With MACE-MPA-0 (machine-learned potential), we obtain for Mn₄OsGe (#65) a GH of 87.83 GPa, a VRH Young's modulus of 227.3 GPa, a Poisson's ratio (Hill) of 0.294, a longitudinal sound velocity vl (polycrystalline) of 5.213 km/s, a polycrystalline shear wave velocity of 2.815 km/s and an elastic Debye temperature θD of 408.0 K.
Calculations on Ti₃Pt₄ (#139) with PET-OMat-S (machine-learned potential) yield a GH of 57.01 GPa, a VRH Young's modulus of 154.1 GPa, a C11 of 201.6 GPa, a C12 of 163.6 GPa, a C13 of 143.5 GPa and a C33 of 258.1 GPa.
With GFN1-xTB (tight binding), we obtain for Ti₃VN₄ (#65) a GH of 109.5 GPa, a VRH Young's modulus of 282.8 GPa, a Poisson's ratio (Hill) of 0.292, a longitudinal sound velocity vl (polycrystalline) of 7.812 km/s, a polycrystalline shear wave velocity of 4.237 km/s and an elastic Debye temperature θD of 689.0 K.
Calculations on SrSi₄O₉ (#188) with rigid-ion Morse (force field) yield a GH of 26.90 GPa, a VRH Young's modulus of 75.10 GPa, a C11 of 185.0 GPa, a C12 of 60.59 GPa, a C13 of 83.37 GPa and a C33 of 292.6 GPa.
With MACE-MPA-0 (machine-learned potential), we obtain for CuAl3P2S2 (P-4m2) a GH of 33.74 GPa, a VRH Young's modulus of 89.19 GPa, a C11 of 147.9 GPa, a C12 of 38.62 GPa, a C13 of 68.55 GPa and a C33 of 105.5 GPa.
With PET-OMat-S (machine-learned potential), we obtain for AlFeO₃ (#167) a GH of 97.20 GPa, a VRH Young's modulus of 240.3 GPa, a C11 of 360.0 GPa, a C12 of 150.2 GPa, a C13 of 41.22 GPa and a C33 of 241.8 GPa.
Calculations on Sr2Bi2Se7 (Imma) with SevenNet-0 (machine-learned potential) yield a GH of 9.22 GPa, a VRH Young's modulus of 25.50 GPa, a Poisson's ratio (Hill) of 0.383, a longitudinal sound velocity vl (polycrystalline) of 2.984 km/s, a polycrystalline shear wave velocity of 1.298 km/s and an elastic Debye temperature θD of 138.0 K.
Calculations on SrAu₂ (#191) with PET-OMat-S (machine-learned potential) yield a GH of 14.25 GPa, a VRH Young's modulus of 38.72 GPa, a C11 of 95.54 GPa, a C12 of 72.53 GPa, a C13 of 29.77 GPa and a C33 of 37.50 GPa.